First-principles data

CoLaSi<sub>3</sub> in I4mm (r2SCAN structure) was studied in r2SCAN meta-GGA, where its ballistic conductance per unit area across the (001) plane equals 0.373 ×10¹⁵ S/m², its ballistic conductance per unit area across the (100) plane equals 0.417 ×10¹⁵ S/m², its ballistic conductance per unit area across the (110) plane equals 0.431 ×10¹⁵ S/m², its ballistic conductance per unit area across the (101) plane equals 0.425 ×10¹⁵ S/m² and its ballistic conductance per unit area across the (111) plane equals 0.429 ×10¹⁵ S/m².
Within r2SCAN meta-GGA, Mo<sub>6</sub>CaS<sub>8</sub> in R-3 (r2SCAN structure) is found to have a ballistic conductance per unit area across the (0001) plane of 0.240 ×10¹⁵ S/m², a ballistic conductance per unit area across the (10-10) plane of 0.197 ×10¹⁵ S/m², a ballistic conductance per unit area across the (11-20) plane of 0.194 ×10¹⁵ S/m² and a ballistic conductance per unit area across the (10-11) plane of 0.214 ×10¹⁵ S/m².
Heusler InCu<sub>2</sub>Lu in Fm-3m (r2SCAN structure) was studied in r2SCAN meta-GGA, where its ballistic conductance per unit area across the (001) plane equals 0.527 ×10¹⁵ S/m², its ballistic conductance per unit area across the (110) plane equals 0.536 ×10¹⁵ S/m² and its ballistic conductance per unit area across the (111) plane equals 0.573 ×10¹⁵ S/m².
Within DFT (PBEsol), Al<sub>8</sub>Cu<sub>4</sub>Y in I4/mmm (r2SCAN structure) is found to have a ballistic conductance per unit area across the (001) plane of 0.453 ×10¹⁵ S/m², a ballistic conductance per unit area across the (100) plane of 0.415 ×10¹⁵ S/m², a ballistic conductance per unit area across the (110) plane of 0.451 ×10¹⁵ S/m², a ballistic conductance per unit area across the (101) plane of 0.441 ×10¹⁵ S/m² and a ballistic conductance per unit area across the (111) plane of 0.437 ×10¹⁵ S/m².
PdZrGe in Pnma (r2SCAN structure, axes b < a < c) was studied in r²SCAN+SOC (remark: its Fermi surface is small, so slight doping could change this greatly), where its ballistic conductance per unit area across the (001) plane equals 0.0342 ×10¹⁵ S/m², its ballistic conductance per unit area across the (100) plane equals 0.0344 ×10¹⁵ S/m², its ballistic conductance per unit area across the (010) plane equals 0.0490 ×10¹⁵ S/m², its ballistic conductance per unit area across the (110) plane equals 0.0470 ×10¹⁵ S/m², its ballistic conductance per unit area across the (101) plane equals 0.0347 ×10¹⁵ S/m² and its ballistic conductance per unit area across the (011) plane equals 0.0463 ×10¹⁵ S/m².
Within TASK, ZrBe2 in P6/mmm (remark: not checked against measurements; the lattice has imaginary phonons at 295 K in one or more functionals) is found to have a ballistic conductance per unit area across the (0001) plane of 0.934 ×10¹⁵ S/m², a ballistic conductance per unit area across the (10-10) plane of 0.644 ×10¹⁵ S/m², a ballistic conductance per unit area across the (11-20) plane of 0.661 ×10¹⁵ S/m², a ballistic conductance per unit area across the (10-11) plane of 0.832 ×10¹⁵ S/m² and a mean ballistic G/A, averaged over all planes of 0.769 ×10¹⁵ S/m².
Within LAK, PtSrGe<sub>3</sub> in I4mm (r2SCAN structure) is found to have a ballistic conductance per unit area across the (001) plane of 0.367 ×10¹⁵ S/m², a ballistic conductance per unit area across the (100) plane of 0.449 ×10¹⁵ S/m², a ballistic conductance per unit area across the (110) plane of 0.442 ×10¹⁵ S/m², a ballistic conductance per unit area across the (101) plane of 0.445 ×10¹⁵ S/m² and a ballistic conductance per unit area across the (111) plane of 0.441 ×10¹⁵ S/m².
SnRhHf in P-62c (r2SCAN structure) was studied in DFT (PBEsol), where its ballistic conductance per unit area across the (0001) plane equals 0.342 ×10¹⁵ S/m², its ballistic conductance per unit area across the (10-10) plane equals 0.116 ×10¹⁵ S/m², its ballistic conductance per unit area across the (11-20) plane equals 0.119 ×10¹⁵ S/m² and its ballistic conductance per unit area across the (10-11) plane equals 0.242 ×10¹⁵ S/m².
Within r2SCAN meta-GGA, Cu2ZrIn in Fm-3m (r2SCAN structure) is found to have a ballistic conductance per unit area across the (001) plane of 0.534 ×10¹⁵ S/m², a ballistic conductance per unit area across the (110) plane of 0.566 ×10¹⁵ S/m² and a ballistic conductance per unit area across the (111) plane of 0.603 ×10¹⁵ S/m².
Within HSE06 hybrid DFT, Mg2Hg in Pnma (r2SCAN structure, axes b < a < c) is found to have a ballistic conductance per unit area across the (111) plane of 0.601 ×10¹⁵ S/m².
Within DFT (PBEsol), TiSnSb in Fddd (r2SCAN structure, axes a < b < c) is found to have a ballistic conductance per unit area across the (001) plane of 0.282 ×10¹⁵ S/m², a ballistic conductance per unit area across the (100) plane of 0.373 ×10¹⁵ S/m², a ballistic conductance per unit area across the (010) plane of 0.388 ×10¹⁵ S/m², a ballistic conductance per unit area across the (110) plane of 0.382 ×10¹⁵ S/m², a ballistic conductance per unit area across the (101) plane of 0.368 ×10¹⁵ S/m² and a ballistic conductance per unit area across the (011) plane of 0.377 ×10¹⁵ S/m².
PbTi<sub>2</sub>C MAX phase was studied in HSE06 hybrid DFT (remark: not checked against measurements), where its ballistic conductance per unit area across the (0001) plane equals 0.279 ×10¹⁵ S/m², its ballistic conductance per unit area across the (10-10) plane equals 0.698 ×10¹⁵ S/m², its ballistic conductance per unit area across the (11-20) plane equals 0.695 ×10¹⁵ S/m², its ballistic conductance per unit area across the (10-11) plane equals 0.692 ×10¹⁵ S/m² and its mean ballistic G/A, averaged over all planes equals 0.594 ×10¹⁵ S/m².
Ni<sub>5</sub>Sc<sub>9</sub>Ge<sub>8</sub> in Immm (r2SCAN structure, axes a < b < c) was studied in r²SCAN+SOC, where its ballistic conductance per unit area across the (001) plane equals 0.148 ×10¹⁵ S/m², its ballistic conductance per unit area across the (100) plane equals 0.420 ×10¹⁵ S/m², its ballistic conductance per unit area across the (010) plane equals 0.226 ×10¹⁵ S/m², its ballistic conductance per unit area across the (110) plane equals 0.396 ×10¹⁵ S/m², its ballistic conductance per unit area across the (101) plane equals 0.414 ×10¹⁵ S/m² and its ballistic conductance per unit area across the (011) plane equals 0.221 ×10¹⁵ S/m².
Within DFT (PBEsol), In<sub>9</sub>Ni<sub>4</sub>La<sub>11</sub> in Cmmm (r2SCAN structure, axes c < a < b) is found to have a ballistic conductance per unit area across the (001) plane of 0.350 ×10¹⁵ S/m², a ballistic conductance per unit area across the (100) plane of 0.149 ×10¹⁵ S/m², a ballistic conductance per unit area across the (010) plane of 0.178 ×10¹⁵ S/m², a ballistic conductance per unit area across the (110) plane of 0.165 ×10¹⁵ S/m², a ballistic conductance per unit area across the (101) plane of 0.342 ×10¹⁵ S/m² and a ballistic conductance per unit area across the (011) plane of 0.347 ×10¹⁵ S/m².
Within DFT (PBEsol), orthorhombic Ni<sub>2</sub>BaP<sub>4</sub> (r2SCAN structure, axes a < b < c) is found to have a ballistic conductance per unit area across the (001) plane of 0.286 ×10¹⁵ S/m², a ballistic conductance per unit area across the (100) plane of 0.278 ×10¹⁵ S/m², a ballistic conductance per unit area across the (010) plane of 0.392 ×10¹⁵ S/m², a ballistic conductance per unit area across the (110) plane of 0.347 ×10¹⁵ S/m², a ballistic conductance per unit area across the (101) plane of 0.312 ×10¹⁵ S/m² and a ballistic conductance per unit area across the (011) plane of 0.391 ×10¹⁵ S/m².
Within DFT (PBEsol), Rh<sub>3</sub>Y<sub>2</sub>Ge in R-3m (r2SCAN structure) is found to have a ballistic conductance per unit area across the (0001) plane of 0.770 ×10¹⁵ S/m², a ballistic conductance per unit area across the (10-10) plane of 0.436 ×10¹⁵ S/m², a ballistic conductance per unit area across the (11-20) plane of 0.421 ×10¹⁵ S/m² and a ballistic conductance per unit area across the (10-11) plane of 0.499 ×10¹⁵ S/m².